Simulation summary

With transition-state theory on optB88-vdW//r2SCAN+rVV10, we obtain for the reaction [C5H7O2]* + HfCp(NMe2)3 → NMe2* + [C5H7O2]Hf(C5H5)(NMe2)2 (HfCp(NMe2)3 = (cyclopentadienyl)tris(dimethylamido)hafnium) at a full inhibitor layer of acetylacetone (enol) (bound by Hacac + NH2* → C5H7O2* + NH3; 3.4 per nm²) on amorphous Si3N4 with 4.3 NH2 and 4.3 NH per nm² (1.16 nm² cell, gas at 10 Pa) (remark: not checked against measurements; a structure isn't fully relaxed; from a constrained structure, not a true saddle; its edge-sharing tetrahedra may be unusually reactive; one patch of a glass that a learned potential made; other bonds change too; the slab has a lower form; with estimated vibrations) an Arrhenius activation energy for reaction from the adsorbed state (250 °C) of 5.35 eV, a decadic logarithm of the rate coefficient in s⁻¹ for reaction out of the adsorbed state at 250 °C of -38.4 and a log10 of the reaction probability per surface collision at 250 °C of -51.5.
Calculations on the reaction Ru(PhEt)(Et-chd·H)* + H2 → Ru(Et-chd·H)(H2)* + PhEt on Cu2O(100) with 5.6 bridging OH per nm² (a model of copper's native oxide), carrying the product of O-H* + Ru(PhEt)(Et-chd) → O-Ru(PhEt)(Et-chd·H)* (1.43 nm² cell, gas at 10 Pa) with transition-state theory on r2SCAN+rVV10 (remark: not checked against measurements; a lower path may exist; from a constrained structure, not a true saddle; with estimated vibrations) yield an Arrhenius activation energy for reaction from the adsorbed state (250 °C) of 0.94 eV, a base-10 logarithm of the Arrhenius A factor for reaction from the adsorbed precursor state in s⁻¹ at 250 °C of 11.4, a decadic logarithm of the rate coefficient in s⁻¹ for reaction out of the adsorbed state at 250 °C of 2.3 and a log10 of the reaction probability per surface collision at 250 °C of -9.9.
With transition-state theory on optB88-vdW//r2SCAN+rVV10, we obtain for the reaction [C2H5O]* + HfCp2Me2 → Me* + [C2H5O]Hf(C5H5)2Me (HfCp2Me2 = bis(cyclopentadienyl)dimethylhafnium) at a full inhibitor layer of ethanol (bound by EtOH → C2H5O* + ½ H2; 6.7 per nm²) on clean W(110) surface (1.48 nm² cell, gas at 10 Pa) (remark: not checked against measurements; a higher saddle may lie on the way; an inhibitor lifts off the surface, over an unknown barrier; from a constrained structure, not a true saddle; includes a rearrangement of the surface; the top may be a constrained point on the way into the layer; with estimated vibrations) an Arrhenius activation energy for reaction from the adsorbed state (250 °C) of 2.22 eV, a decadic logarithm of the rate coefficient in s⁻¹ for reaction out of the adsorbed state at 250 °C of -11.4, a log10 kr (reverse reaction, kr in s⁻¹) at 250 °C of -5.7 and a log10 of the reaction probability per surface collision at 250 °C of -22.8.
Calculations on the reaction C2H5S* + H2 → EtSH + H* at a full inhibitor layer of ethanethiol (bound by EtSH + OH* → C2H5S* + H2O; 4.5 per nm²) on amorphous Al₂O₃ with 7.2 OH/nm² (1.11 nm² cell, gas at 10 Pa) with transition-state theory on optB88-vdW//r2SCAN+rVV10 (remark: r2SCAN+rVV10 missed its lab check on layers' densities and losses; an approximate top, which may be no true saddle; one patch of a glass that a learned potential made; the slab has a lower form) yield an Arrhenius activation energy for reaction from the adsorbed state (250 °C) of 1.51 eV, a decadic logarithm of the rate coefficient in s⁻¹ for reaction out of the adsorbed state at 250 °C of -4.6, a log10 kr (reverse reaction, kr in s⁻¹) at 250 °C of 4.2 and a log10 of the reaction probability per surface collision at 250 °C of -17.5.
With transition-state theory on r2SCAN+rVV10, we obtain for the reaction O-H* + HfCp2Me2 → O-Hf(C5H5)2Me* + CH4 (HfCp2Me2 = bis(cyclopentadienyl)dimethylhafnium) on SiOCH model surface of methylated a-SiO₂ (2.8 Si-CH₃/nm², 1.4 OH/nm²) (1.45 nm² cell, gas at 10 Pa) (remark: this method missed its lab check on sticking probabilities; one patch of a glass that a learned potential made; the slab may have a lower form) an Arrhenius activation energy for reaction from the adsorbed state (250 °C) of 0.35 eV, a base-10 logarithm of the Arrhenius A factor for reaction from the adsorbed precursor state in s⁻¹ at 250 °C of 11.1, a decadic logarithm of the rate coefficient in s⁻¹ for reaction out of the adsorbed state at 250 °C of 7.8, a log10 kr (reverse reaction, kr in s⁻¹) at 250 °C of -13.7 and a log10 of the reaction probability per surface collision at 250 °C of -4.1.
With transition-state theory on ωB97M-V//r2SCAN+rVV10, we obtain for the reaction O-H* + Ru(EtCp)2 → O-Ru(EtCp)* + EtCpH (Ru(EtCp)2 = bis(ethylcyclopentadienyl)ruthenium) at a full inhibitor layer of acetic acid (bound by AcOH + OH* → C2H3O2* + H2O; 6.7 per nm²), less one molecule per cell, on amorphous HfO₂ with 6.7 OH/nm² (1.19 nm² cell, gas at 10 Pa) (remark: not checked against measurements; a surface atom is drawn up, over an unknown barrier; an unconfirmed saddle; one patch of a glass that a learned potential made; with estimated vibrations) an Arrhenius activation energy for reaction from the adsorbed state (250 °C) of 2.88 eV, a decadic logarithm of the rate coefficient in s⁻¹ for reaction out of the adsorbed state at 250 °C of -15.3 and a log10 of the reaction probability per surface collision at 250 °C of -27.2.
With transition-state theory on ωB97M-V//r2SCAN+rVV10, we obtain for the reaction Mo(CO)6 → Mo(CO)5* + CO on AlN(0001) with 75% of the surface Al atoms bearing NH₂ and 25% bearing NH₃ (1.00 nm² cell, gas at 10 Pa) (remark: r2SCAN+rVV10 missed its lab check on sticking probabilities; the polar slab has an unscreened field) an Arrhenius activation energy for reaction from the adsorbed state (250 °C) of 1.34 eV, a decadic logarithm of the rate coefficient in s⁻¹ for reaction out of the adsorbed state at 250 °C of 0.3, a log10 kr (reverse reaction, kr in s⁻¹) at 250 °C of 3.3 and a log10 of the reaction probability per surface collision at 250 °C of -12.5.
Calculations on the reaction Ru(tmm)(CO)3 → Ru(tmm)(CO)2* + CO* (Ru(tmm)(CO)3 = tricarbonyl(trimethylenemethane)ruthenium) at a full inhibitor layer of acetylacetone (enol) (bound by Hacac → C5H7O2* + ½ H2; 2.4 per nm²), less one molecule per cell, on clean Pt(111) surface (1.67 nm² cell, gas at 10 Pa) with transition-state theory on rev-vdW-DF2//r2SCAN+rVV10 (remark: not checked against measurements; with estimated vibrations) yield an Arrhenius activation energy for reaction from the adsorbed state (250 °C) of 0.26 eV, a decadic logarithm of the rate coefficient in s⁻¹ for reaction out of the adsorbed state at 250 °C of 10.6, a log10 kr (reverse reaction, kr in s⁻¹) at 250 °C of 12.0 and a lg(rf / s⁻¹) per site, reverse reaction excluded, T = 250 °C of 4.2.
With transition-state theory on rev-vdW-DF2//r2SCAN+rVV10, we obtain for the reaction Hf(NMe2)4 → C8H23HfN4* + H* (by C-H scission; Hf(NMe2)4 = tetrakis(dimethylamido)hafnium) at a full inhibitor layer of hexafluoroacetylacetone (enol) (bound by Hhfac → C5HO2F6* + ½ H2; 2.5 per nm²), less one molecule per cell, on clean Ru(0001) surface (1.57 nm² cell, gas at 10 Pa) (remark: not checked against measurements; with estimated vibrations) an Arrhenius activation energy for reaction from the adsorbed state (250 °C) of 0.17 eV, a decadic logarithm of the rate coefficient in s⁻¹ for reaction out of the adsorbed state at 250 °C of 11.4, a log10 kr (reverse reaction, kr in s⁻¹) at 250 °C of 8.1 and a log10 of the reaction probability per surface collision at 250 °C of 0.0.
Calculations on the reaction O-H* + HfCpCl3 → O-Hf(C5H5)Cl2* + HCl (HfCpCl3 = trichloro(cyclopentadienyl)hafnium) on a-MoO₃ with 4.1 OH/nm² (Mo native oxide model) (1.46 nm² cell, gas at 10 Pa) with transition-state theory on rev-vdW-DF2//r2SCAN+rVV10 (remark: this method missed its lab check on sticking probabilities; one patch of a glass that a learned potential made) yield an Arrhenius activation energy for reaction from the adsorbed state (250 °C) of 0.47 eV, a decadic logarithm of the rate coefficient in s⁻¹ for reaction out of the adsorbed state at 250 °C of 7.9, a log10 kr (reverse reaction, kr in s⁻¹) at 250 °C of 12.0 and a log10 of the reaction probability per surface collision at 250 °C of -3.0.
Calculations on the reaction Ru(EtCp)2 → Ru(EtCp)* + EtCp* (Ru(EtCp)2 = bis(ethylcyclopentadienyl)ruthenium) at a full inhibitor layer of benzotriazole (bound by benzotriazole → C6H4N3* + ½ H2; 4.7 per nm²) on clean Cu(111) surface (1.48 nm² cell, gas at 10 Pa) with transition-state theory on r2SCAN+rVV10 (remark: not checked against measurements; a surface atom is drawn up, over an unknown barrier; from a constrained structure, not a true saddle; with estimated vibrations) yield an Arrhenius activation energy for reaction from the adsorbed state (250 °C) of 4.45 eV, a base-10 logarithm of the Arrhenius A factor for reaction from the adsorbed precursor state in s⁻¹ at 250 °C of 13.9, a decadic logarithm of the rate coefficient in s⁻¹ for reaction out of the adsorbed state at 250 °C of -29.0 and a log10 of the reaction probability per surface collision at 250 °C of -42.4.
With transition-state theory on optB88-vdW//r2SCAN+rVV10, we obtain for the reaction Mo(NtBu)2(NMe2)2 → Mo(NtBu)2(NMe2)* + NMe2* (Mo(NtBu)2(NMe2)2 = bis(tert-butylimido)bis(dimethylamido)molybdenum) at a full inhibitor layer of acetylacetone (enol) (bound by Hacac → C5H7O2* + ½ H2; 3.4 per nm²), less one molecule per cell, on TiN(100) (clean surface) (1.78 nm² cell, gas at 10 Pa) (remark: not checked against measurements; an unconfirmed saddle; with estimated vibrations) an Arrhenius activation energy for reaction from the adsorbed state (250 °C) of 2.36 eV, a decadic logarithm of the rate coefficient in s⁻¹ for reaction out of the adsorbed state at 250 °C of -14.2 and a log10 of the reaction probability per surface collision at 250 °C of -25.3.
With transition-state theory on HSE06-D3(BJ)//r2SCAN+rVV10, we obtain for the reaction SiCl4 → SiCl3* + Cl* (opening one of the surface's Si-Si bonds) on Si(100)-(2×1), with one Cl on each dimer atom (1.18 nm² cell, gas at 10 Pa) (remark: r2SCAN+rVV10 missed its lab check on sticking probabilities) an Arrhenius activation energy for reaction from the adsorbed state (250 °C) of 3.77 eV, a decadic logarithm of the rate coefficient in s⁻¹ for reaction out of the adsorbed state at 250 °C of -24.2, a log10 kr (reverse reaction, kr in s⁻¹) at 250 °C of -3.3 and a lg(rf / s⁻¹) per site, reverse reaction excluded, T = 250 °C of -33.2.
With transition-state theory on optB88-vdW//r2SCAN+rVV10, we obtain for the reaction [C5H14NSi]* + HfCl4 → Cl* + [C5H14NSi]HfCl3* at a full inhibitor layer of (dimethylamino)trimethylsilane (bound by SiMe3(NMe2) → SiC5H14N* + ½ H2; 2.0 per nm²) on clean Co(0001) surface (1.47 nm² cell, gas at 10 Pa) (remark: not checked against measurements; from a constrained structure, not a true saddle; the rate leaves out the wait in a deeper state, so may be far too fast; the top may be a constrained point on the way into the layer; with estimated vibrations) an Arrhenius activation energy for reaction from the adsorbed state (250 °C) of 0.06 eV, a decadic logarithm of the rate coefficient in s⁻¹ for reaction out of the adsorbed state at 250 °C of 11.8, a log10 kr (reverse reaction, kr in s⁻¹) at 250 °C of 0.9 and a log10 of the reaction probability per surface collision at 250 °C of -0.1.
With transition-state theory on HSE06-D3(BJ)//r2SCAN+rVV10, we obtain for the reaction O-H* + MoO2Cl2 → O-MoO2Cl* + HCl at a full inhibitor layer of (dimethylamino)trimethylsilane (bound by SiMe3(NMe2) + H* → SiC3H9* + C2H7N; 3.9 per nm²), less one molecule per cell, on amorphous Ta2O5 with 4.7 OH per nm² (1.27 nm² cell, gas at 10 Pa) (remark: not checked against measurements; one patch of a glass that a learned potential made; the slab has a lower form; with estimated vibrations) an Arrhenius activation energy for reaction from the adsorbed state (400 °C) of 0.79 eV, a decadic logarithm of the rate coefficient in s⁻¹ for reaction out of the adsorbed state at 400 °C of 7.3, a log10 kr (reverse reaction, kr in s⁻¹) at 400 °C of 8.7 and a log10 of the reaction probability per surface collision at 400 °C of -3.5.
Calculations on the reaction C4H12NSi* + H2 → C4H13NSi + H* at a full inhibitor layer of bis(dimethylamino)dimethylsilane (bound by SiMe2(NMe2)2 + H* → SiC4H12N* + C2H7N; 2.3 per nm²) on m-ZrO₂(-111) hydroxylated with 4.5 bridging OH nm⁻² (1.33 nm² cell, gas at 10 Pa) with transition-state theory on rev-vdW-DF2//r2SCAN+rVV10 (remark: r2SCAN+rVV10 missed its lab check on layers' densities and losses; a higher saddle may lie on the way) yield an Arrhenius activation energy for reaction from the adsorbed state (250 °C) of 1.80 eV, a decadic logarithm of the rate coefficient in s⁻¹ for reaction out of the adsorbed state at 250 °C of -5.8 and a log10 of the reaction probability per surface collision at 250 °C of -20.5.